Simulation summary

Calculations on a Ga atom (neighbours O at 1.82, 1.86 and 1.91 Å; H at 1.57 Å; nearest metal Ga at 3.12 Å; 1.57 Å from the defect) at an O vacancy holding one H (charge +1; as H on metal; the missing O was bonded to 1 In, 1 Ga and 2 Zn; nearest metals Ga at 1.9 Å, Zn at 2.4 Å, Zn at 2.5 Å, In at 2.8 Å and Ga at 3.3 Å) in InGaZnO₄ (amorphous, quench rate = 270 K/ps) with HSE06 on r²SCAN geometries (remark: such values missed their lab check; a learned potential made the glass) yield a ⁷¹Ga C_Q of 23.3 MHz and a η (EFG) of 0.78.